Calculated properties

Nb2O9Pb3Zr [Cmmm] | r2SCAN | volume: 13.7 Å³/atom